Task: estimate the r2SCAN result for cleavage along a (100) plane doped with Si at Ti sites in titanium(III) nitride (Fm-3m) (2.79 Si/nm² (1 per 4 in-plane primitive cells), charge-neutral cell, cleaved between planes 2.12 Å apart, Ti and N in the outermost layer of both faces) (remark: not checked against measurements).
Answer: relaxed ΔW_sep per Si atom (bulk-to-surface E_seg, negative if embrittling) 0.09 eV, relative change in relaxed work of separation with respect to the pure crystal 1.3 % and relaxed cleavage energy (sum over both faces) 3.00 J m-2

Q: What does PBEsol on rescaled r2SCAN geometries give for cleavage through a sheet of Si on Al sites in the (01-12) plane of Al2O3 (R-3c) (corundum-type structure, 2.05 Si per nm² or 1 per 2 primitive cells of the plane, neutral cell, cut between atomic planes 1.35 Å apart, with O outermost on both sides) (remark: not checked against measurements; may depend on the slab's thickness)?
A: The relaxed ΔW_sep per Si atom (bulk-to-surface E_seg, negative if embrittling) is -2.53 eV, the relative change in relaxed work of separation with respect to the pure crystal is -22.4 % and the relaxed cleavage energy (sum over both faces) is 2.85 J m-2.